ordered Hf0.5Zr0.5N(010) surface in #59, d_slab = 6.8 Å by r²SCAN -> average nearest-neighbour interatomic distance 2.197 Å, slab thickness between the outermost nuclei 4.789 Å, separation of the closest pair of atoms 2.130 Å
Ta4CS5(100) surface in #12, d_slab = 21.9 Å by r²SCAN -> average nearest-neighbour interatomic distance 2.314 Å, slab thickness between the outermost nuclei 19.95 Å, separation of the closest pair of atoms 2.059 Å
bct Sn(101) surface in #139, d_slab = 7.7 Å by r²SCAN -> average nearest-neighbour interatomic distance 3.073 Å, slab thickness between the outermost nuclei 4.756 Å, separation of the closest pair of atoms 3.073 Å
Sc2Bi2Sb2Te9 in Cm, sheet, 1 layer by r2SCAN+D3(BJ) -> average nearest-neighbour interatomic distance 2.935 Å, thickness d from the bottommost to the topmost atom 7.617 Å, lattice parameter along the a axis 4.225 Å, b-axis lattice constant 22.21 Å
CoNi5Cu4(110) surface in #123, d_slab = 7.0 Å by r²SCAN -> average nearest-neighbour interatomic distance 2.423 Å, slab thickness between the outermost nuclei 5.278 Å, separation of the closest pair of atoms 2.391 Å
Sr4Cu2Al3(010) surface in #12, d_slab = 6.0 Å by GGA-PBEsol -> average nearest-neighbour interatomic distance 2.699 Å, slab thickness between the outermost nuclei 4.718 Å, separation of the closest pair of atoms 2.425 Å
Rh3NiGa2(11-20) surface in #164, d_slab = 4.2 Å by r²SCAN -> average nearest-neighbour interatomic distance 2.518 Å, slab thickness between the outermost nuclei 2.308 Å, separation of the closest pair of atoms 2.492 Å
Mn8Si(110) surface in #139, d_slab = 10.4 Å by GGA-PBEsol (remark: doubtful) -> average nearest-neighbour interatomic distance 2.381 Å, slab thickness between the outermost nuclei 8.918 Å, separation of the closest pair of atoms 2.321 Å
W5Mo(110) surface in #123, d_slab = 4.5 Å by r²SCAN -> average nearest-neighbour interatomic distance 2.585 Å, slab thickness between the outermost nuclei 2.103 Å, separation of the closest pair of atoms 2.583 Å
TiAl2 in I41/amd, (001) surface, 18.1 Å film by r²SCAN -> average nearest-neighbour interatomic distance 2.724 Å, slab thickness between the outermost nuclei 16.27 Å, separation of the closest pair of atoms 2.687 Å
MoGaO4(110) surface in #109, d_slab = 6.9 Å by r²SCAN -> average nearest-neighbour interatomic distance 1.855 Å, slab thickness between the outermost nuclei 6.507 Å, separation of the closest pair of atoms 1.782 Å
AlY(110) surface in #221, d_slab = 10.1 Å by GGA-PBEsol -> average nearest-neighbour interatomic distance 3.065 Å, slab thickness between the outermost nuclei 7.960 Å, separation of the closest pair of atoms 3.047 Å